DFT results

1. monoclinic Au5Ge2Te7 [C2, No. 5]: r2SCAN+rVV10 Au 5d projected DOS at the Fermi level (states/eV per Au atom) 0.17, Ge 4s projected DOS at the Fermi level (states/eV per Ge atom) 0.019, Ge 4p projected DOS at the Fermi level (states/eV per Ge atom) 0.059, Te 5s projected DOS at the Fermi level (states/eV per Te atom) 0.005, Te 5p projected DOS at the Fermi level (states/eV per Te atom) 0.36
2. hexagonal CaMg3Zn3 [P6_3/m, No. 176]: r²SCAN Ca 3d projected DOS at the Fermi level (states/eV per Ca atom) 0.69, Zn 3d projected DOS at the Fermi level (states/eV per Zn atom) 0.005
3. orthorhombic Ag2TeSe4 [Pbam, No. 55]: r2SCAN+rVV10 Ag 4d projected DOS at the Fermi level (states/eV per Ag atom) 0.20, Te 5s projected DOS at the Fermi level (states/eV per Te atom) 0.053, Te 5p projected DOS at the Fermi level (states/eV per Te atom) 0.60, Se 4p projected DOS at the Fermi level (states/eV per Se atom) 0.57
4. monoclinic V5Zn [C2/m, No. 12]: r²SCAN V 3d projected DOS at the Fermi level (states/eV per V atom) 0.89, Zn 3d projected DOS at the Fermi level (states/eV per Zn atom) 0.026